Simulation summary

## bare GaAs(110), C atom (bonded to 3 H and Si; one of 3 alike) of intact adsorbed SiMe3(NMe2), coverage 0.74 per nm²
r²SCAN ΔSCF on r²SCAN+rVV10 geometries results
remark: not checked against measurements
ΔEB(C 1s) relative to C bound to one Si and 3 H in gaseous (CH3)3SiN(CH3)2: -0.12 eV
initial-state shift ΔE_init(C 1s) relative to C bonded to 3 H and Si in a free Me3SiNMe2 molecule: 1.23 eV
core-hole screening contribution to the C 1s BE shift with respect to C bonded to 3 H and one Si in the free Me3SiNMe2 molecule: -1.35 eV

## InGaZnO₄ (amorphous), In atom (with a share of the trapped electrons; neighbours O at 2.19, 2.21, 2.27 and 2.40 Å; nearest metal Zn at 3.09 Å; 2.66 Å from the defect) at interstitial H (charge -1; as a hydroxyl; nearest metals Ga at 2.3 Å, Ga at 2.4 Å, Zn at 2.4 Å, In at 2.6 Å and Zn at 2.7 Å)
r2SCAN results
remark: a learned potential made the glass; it may ionize in a larger cell; metals trap two of the electrons, and in HSE06 such forms are almost never as stable as charge +1; includes a lasting rearrangement of the glass
s-electron gain inside the atomic sphere vs. the same atom with no defect: 0.18

## diamond cubic Si [Fd-3m], monovacancy (VSi), charge -1, spin 1/2, about C2v symmetry, nucleus: Si with 4 Si at 2.35 to 2.36 Å, 3.99 Å from the atom with the most spin, mean of 4 alike
HSE06 results
remark: not the lowest state that a search found; the ground state is unsure; the isotropic part lacks core polarization
²⁹Si HFC Axx (principal value of smallest magnitude): -9.47 MHz
²⁹Si A-tensor principal component of second-largest magnitude: -9.74 MHz
²⁹Si A-tensor eigenvalue of greatest magnitude: -16.1 MHz

## slab model of the orthorhombic Pca21 Hf₀.₅Zr₀.₅O₂ (011) surface (free-standing, 8 cation layers), c as the polar axis, Hf layers alternating with Zr layers, each surface carrying 3 adsorbed NH₃ per 37 Å²
PBEsol on r²SCAN+rVV10 geometries results
remark: not checked against measurements; includes the effect of the field from its faces' net charge; rough, as the bare film leaves this phase
average adsorption energy E_ads per NH₃ molecule, referenced to the clean slab (negative if favourable): -0.679 eV

## Ag₂BiO₃ [Pnna], r2SCAN-optimized geometry with lattice parameters a < b < c
LAK + Boltzmann transport with a constant mean free path results
remark: not checked against measurements; its Fermi surface is small, so slight doping could change this greatly
orbital magnetoresistance with the field perpendicular to the current (three-axis average, field × mean free path = 100 T nm): 6.9 %
orbital magnetoresistance with the field perpendicular to the current (three-axis average, field × mean free path = 1000 T nm): 170 %
orbital Δρ∥/ρ0 averaged over three axes at Bℓ = 100 T·nm: 4.2 %
orbital Δρ∥/ρ0 averaged over three axes at Bℓ = 1000 T·nm: 44 %

## clean TiN(100) surface, bis(ethylcyclopentadienyl)ruthenium adsorbed on a full inhibitor layer of butylphosphonic acid (bound by BuPO3H2 → PC4H10O3* + ½ H2; 5.6 per nm²), less one molecule per cell,, in-plane cell area 1.78 nm²
r²SCAN+rVV10 results
remark: not checked against measurements
non-dissociative adsorption energy (negative if bound): -0.63 eV

## alpha-Al2O3 [R-3c], interstitial O next to interstitial O, charge -1, spin 1/2, about C1 symmetry, nucleus: Al with 7 O at 1.89 to 2.17 Å, 1.91 Å from the atom with the most spin
HSE06 results
remark: this charge is never the stable one
e²qQ/h of ²⁷Al: 3.63 MHz
nuclear quadrupole coupling asymmetry η: 0.58
net spin within the atom's Voronoi cell: -0.007 electrons
s-projected spin magnetization within the atom's PAW sphere: -0.004 electrons
local p-channel spin population (PAW-sphere projection): -0.004 electrons

## Li₂PdIn [F-43m], r2SCAN-optimized geometry
r²SCAN + Boltzmann transport with a constant mean free path results
remark: not checked against measurements
orbital magnetoresistance with the field perpendicular to the current (three-axis average, field × mean free path = 100 T nm): 0.42 %
orbital magnetoresistance with the field perpendicular to the current (three-axis average, field × mean free path = 1000 T nm): 18 %
orbital Δρ∥/ρ0 averaged over three axes at Bℓ = 100 T·nm: 0.17 %
orbital Δρ∥/ρ0 averaged over three axes at Bℓ = 1000 T·nm: 6.2 %

## gas-phase dissociation GeMe3(iPr) → GeMe3 + iPr
ωB97M-V//ωB97X-D3(BJ) results
remark: not checked against measurements
bond dissociation energy (BDE) at 0 K: 3.14 eV

## clean Si0.75Ge0.25(001)-2×1, gain peak (mostly the Si-H stretch of SiH3 bonded to Si) in the infrared difference spectrum (after less before, reacting groups only, field normal to the surface, 20 cm-1 line width) of the step SiH4(g) → SiH3* + H* (at the two atoms of one dimer (bare Si and bare Si)), 2.4 nm² cell
r²SCAN+rVV10 results
remark: not checked against measurements; this method's intensities are noisy on Si and Ge, and weak ones by twofold or more; the product may have lower forms
IR intensity increase ΔI per cell, as one line of the same peak height: 26 km/mol

## Al [Fm-3m], freestanding 0.46 nm (111) film, 2 ML thick
r2SCAN results
density of states at the Fermi level: 0.485 states/(eV atom)

## tetragonal (P42/nmc) Hf0.5Zr0.5O2 with La on 6.25% of the cation sites and Ta on 6.25% of the cation sites, clamped to the polar phase's (001) plane at 0% biaxial strain, in its own lowest orientation, one quasi-random Hf14Zr14La2Ta2O64 cell
PBEsol results
remark: not checked against measurements; the tetragonal cell is distorted, and is tetragonal only on average
smallest pseudocubic lattice constant: 5.072 Å
median of the three pseudocubic lattice parameters: 5.098 Å
largest of the three pseudocubic cell lengths: 5.263 Å